First-principles data

We ran HSE on Sn on Ga's site with added F near the interface of amorphous HfO2 on amorphous InGaZnO4 (2.9 Å into the amorphous InGaZnO4 from interface 1) (remark: one site in one model; shallow levels aren't counted; its depth differs with its charge) and found that its stable charge across the gap of amorphous InGaZnO4 is 0.00 e.